Q: What does r2SCAN meta-GGA give for La2Fe2Si2N (C2/m)?
A: The resistivity times mean free path along worst axis is 55.4 ×10⁻¹⁶ Ω m².

Q: What does r2SCAN meta-GGA give for Fe2Sc3Ge3 (Cmcm)?
A: The resistivity times mean free path along worst axis is 141 ×10⁻¹⁶ Ω m².

Q: What does r²SCAN+U+rVV10 give for MoAg2RbBr8 (P-1)?
A: The resistivity times mean free path along worst axis is 209 ×10⁻¹⁶ Ω m² and the spin polarisation of current is 8 %.

Q: What does r2SCAN meta-GGA give for AgPd4Fe (Pmmm)?
A: The resistivity times mean free path along worst axis is 16.3 ×10⁻¹⁶ Ω m² and the spin polarisation of current is 41 %.

Task: estimate the r²SCAN+U result for PaCe6O12 (R-3).
Answer: resistivity times mean free path along worst axis 207 ×10⁻¹⁶ Ω m² and spin polarisation of current 100 %

Task: estimate the r2SCAN meta-GGA result for RuCuAl2 (P4/mmm).
Answer: resistivity times mean free path along worst axis 12.7 ×10⁻¹⁶ Ω m²

Q: What does r2SCAN meta-GGA give for BaRu2Ge2 (I4/mmm)?
A: The resistivity times mean free path along worst axis is 32.7 ×10⁻¹⁶ Ω m².

Task: estimate the r2SCAN meta-GGA result for PdRhCo (Cmcm).
Answer: resistivity times mean free path along worst axis 15.3 ×10⁻¹⁶ Ω m² and spin polarisation of current 31 %

Q: What does r2SCAN meta-GGA give for Sr2YAu2 (P4/mbm)?
A: The resistivity times mean free path along worst axis is 29.3 ×10⁻¹⁶ Ω m².

Task: estimate the r2SCAN meta-GGA result for Ir3Co (P4/mmm).
Answer: resistivity times mean free path along worst axis 7.45 ×10⁻¹⁶ Ω m² and spin polarisation of current -9 %

Task: estimate the r2SCAN meta-GGA result for La4RhSi (C2/c).
Answer: resistivity times mean free path along worst axis 41.7 ×10⁻¹⁶ Ω m²

Task: estimate the r2SCAN meta-GGA result for Co5V (Cmmm).
Answer: resistivity times mean free path along worst axis 10.3 ×10⁻¹⁶ Ω m² and spin polarisation of current -25 %